Simulation summary

crystal	symmetry	method	formation energy [eV/atom]	experimental value
NbBO4	I41/amd	r2SCAN	-2.80	-
monoclinic Rb2SrHfO4	Pc	r2SCAN	-2.70	-
tetragonal Hf3Nb4Ag	P4/mmm	r2SCAN	0.00	-
triclinic Cs3GaWO6	P-1	r2SCAN	-2.19	-
monoclinic Ra2SrHf3O9	P2_1/c	r2SCAN	-3.58	-
KTl2TaS4	I-42m	r2SCAN+rVV10	-1.01	-
tetragonal LiScMg2Sn2	P-4m2	r2SCAN+rVV10	-0.41	-
HgReO4	P-1	r2SCAN+rVV10	-1.42	-
monoclinic bismuth niobate (BiNbO4)	C2/c	r2SCAN	-2.29	-
tetragonal NaBa2Tl9	P4/mmm	PBEsol	-0.22	-
orthorhombic LuAgCdSe3	Imm2	PBEsol	-0.88	-
orthorhombic lead iodide (PbI2)	Pmma	r2SCAN+rVV10	-0.60	PbI2 (CdI2 type, P-3m1): formation enthalpy = -41.85 kcal/mol (298 K)
Cs2AlBS4	C2	r2SCAN+rVV10	-1.26	-
orthorhombic MgNb2O5	Cmcm	PBEsol	-2.56	-
trigonal ScIn2Te3	P-3m1	r2SCAN	-0.76	-
half-Heusler MgPdSb	-	r2SCAN	-0.67	-
monoclinic AlTiO3(OH)	Pm	r2SCAN	-2.81	-
cubic Sr3PbSe3S	Pm-3m	HSE06	-1.86	-
Bi4SnTe7	P-3m1	r2SCAN+rVV10	-0.27	formation enthalpy = -255.8 kJ/mol, or -0.2209 eV/atom (298 K, EMF)
rhombohedral Li5Al6H4	R-3m	r2SCAN+rVV10	-0.25	-
Tl2O3	Pbcn	r2SCAN	-0.75	Tl2O3 (Ia-3): formation enthalpy = -394.6 kJ/mol (298.15 K)
trigonal ScMgCuP2	P3m1	r2SCAN	-0.96	-
TiCoH3	Cmcm	r2SCAN	-0.31	-
trigonal lead monoiodide (PbI)	P-3m1	rev-vdW-DF2	-0.11	-